Crystal	Functional	Remark	E$_{th}$ (thermochemical, 0 K) [eV]
gas-phase ion-pair formation e⁻ + BiMe3 → BiMe2⁺ + CH3⁻ + e⁻	r2SCAN-D4//ωB97X-D3(BJ)	not checked against measurements	9.36